A Zn atom (neighbours O at 1.96, 1.97, 1.99 and 2.01 Å; nearest metal Zn at 2.86 Å; 5.09 Å from the defect) at an O vacancy (charge +1; the missing O was bonded to 1 Ga and 3 Zn; nearest metals Ga at 1.9 Å, Zn at 2.5 Å, Zn at 2.6 Å, Zn at 2.7 Å and Ga at 3.6 Å) in Ga-Zn-O in the amorphous phase (Ga:Zn at. ratio 1:1) was studied in r2SCAN (remark: not checked against measurements; a learned potential made the glass; the isotropic part lacks core polarization; this form is never the stable one in HSE06), where its isotropic part of the ⁶⁷Zn hyperfine interaction equals 8.5 MHz, its ⁶⁷Zn hyperfine tensor eigenvalue closest to zero equals 7.9 MHz, its intermediate-magnitude principal component of the zinc-67 hyperfine interaction equals 8.1 MHz and its principal value of A(⁶⁷Zn) with the largest magnitude equals 9.5 MHz.
Within LAK on r2SCAN geometries, a Zn atom (neighbours O at 1.90, 1.93, 1.99 and 2.00 Å; nearest metal Zn at 2.74 Å; 4.1 Å from the defect) at an O vacancy holding one H (charge 0; as H on metal; the missing O was bonded to 1 Ga and 3 Zn; nearest metals Ga at 1.7 Å, Zn at 2.0 Å, Zn at 2.0 Å, Zn at 2.2 Å and Zn at 3.1 Å) in Ga-Zn-O in the amorphous phase (Ga:Zn at. ratio 1:5) (remark: not checked against measurements; a learned potential made the glass; the isotropic part lacks core polarization; this form is never the stable one in HSE06) is found to have an isotropic part of the ⁶⁷Zn hyperfine interaction of 11.2 MHz, a ⁶⁷Zn hyperfine tensor eigenvalue closest to zero of 10.3 MHz, an intermediate-magnitude principal component of the zinc-67 hyperfine interaction of 10.6 MHz and a principal value of A(⁶⁷Zn) with the largest magnitude of 12.6 MHz.
Within r2SCAN, a Zn atom (neighbours O at 1.97, 1.97, 1.98 and 2.03 Å; nearest metal Ga at 2.91 Å; 4.94 Å from the defect) at an O vacancy (charge +1; the missing O was bonded to 1 In, 1 Ga and 1 Zn; nearest metals Ga at 1.8 Å, Zn at 1.9 Å, In at 2.4 Å, Zn at 3.3 Å and Zn at 3.4 Å) in In-Ga-Zn oxide (amorphous, 2:1:2 metal atomic ratio) (remark: not checked against measurements; a learned potential made the glass; the isotropic part lacks core polarization; this form is never the stable one in HSE06) is found to have an isotropic part of the ⁶⁷Zn hyperfine interaction of 16.9 MHz, a ⁶⁷Zn hyperfine tensor eigenvalue closest to zero of 15.6 MHz, an intermediate-magnitude principal component of the zinc-67 hyperfine interaction of 16.2 MHz and a principal value of A(⁶⁷Zn) with the largest magnitude of 18.7 MHz.
Within LAK on r2SCAN geometries, a Zn atom (neighbours O at 1.94, 1.95 and 2.06 Å; nearest metal Zn at 2.71 Å; 1.71 Å from the defect) at an O vacancy (charge +1; the missing O was bonded to 1 In and 2 Zn; nearest metals Zn at 1.6 Å, Zn at 1.7 Å, Zn at 2.7 Å, In at 3.0 Å and In at 3.1 Å) in In-Ga-Zn oxide (amorphous, 1:1:4 metal atomic ratio) (remark: not checked against measurements; a learned potential made the glass; it may ionize in a larger cell; the isotropic part lacks core polarization; this form is never the stable one in HSE06) is found to have an isotropic part of the ⁶⁷Zn hyperfine interaction of 222 MHz, a ⁶⁷Zn hyperfine tensor eigenvalue closest to zero of 210 MHz, an intermediate-magnitude principal component of the zinc-67 hyperfine interaction of 216 MHz and a principal value of A(⁶⁷Zn) with the largest magnitude of 241 MHz.